{"compound": "Ti3In", "space_group": "I4/mmm", "method": "PBEsol", "volume [Å³/atom]": 17.4}
{"compound": "ScNiAl (101̄0) surface", "space_group": "P6̄2m", "system": "5.9 Å film", "method": "r²SCAN", "work function [eV]": 3.29}
{"compound": "Ba₂CaCu₂ZnO₆ (101) surface", "space_group": "P4/mmm", "system": "7.3 Å film", "method": "HSE12s", "density of states within about 0.2 eV of the Fermi level [states/eV per atom]": 0.240}
{"compound": "TaW (100) surface", "space_group": "P1̄", "system": "10.5 Å film", "method": "r²SCAN", "density of states within about 0.2 eV of the Fermi level [states/eV per atom]": 0.932}
{"compound": "LaYSbO₂ (100) surface", "space_group": "I4mm", "system": "7.8 Å film", "method": "r²SCAN", "remark": "doubtful", "density of states within about 0.2 eV of the Fermi level [states/eV per atom]": 0.197}
{"compound": "Ir₂CoPt", "space_group": "P4mm", "method": "HSE06", "density of states within about 0.2 eV of the Fermi level [states/eV per atom]": 0.544, "spin polarisation near the Fermi level [%]": -16.46, "largest spin moment on one atom [μB]": 2.294}
{"compound": "VRuMo2O10", "space_group": "P4", "system": "neutral Mo vacancy, 28-atom cell, from the pure elements", "method": "r²SCAN", "formation energy [eV]": 8.63}
{"compound": "Y2GeSb", "space_group": "Cmcm", "system": "(001) surface, 6.1 Å film", "method": "PBEsol", "density of states within about 0.2 eV of the Fermi level [states/eV per atom]": 0.638}
{"compound": "Hf₂ZrSe₄", "space_group": "P1", "method": "TM", "density of states within about 0.4 eV of the Fermi level [states/eV per atom]": 0.497}
{"compound": "Ca₂NH (110) surface", "space_group": "Fd3̄m", "system": "8.8 Å film", "method": "PET-OMat-S (machine-learned potential)", "surface energy [J/m2]": 1.14}
{"compound": "Ti₆NO₂", "space_group": "P3̄1m", "method": "r²SCAN", "density of states within about 0.2 eV of the Fermi level [states/eV per atom]": 0.634}
{"compound": "TaZn3", "space_group": "P63/mmc", "system": "Nb substituting for Ta (site 2 of 2), 1 in 12", "method": "WC", "remark": "doubtful: it includes the strain energy of another functional's geometry", "substitution energy [eV]": -0.36}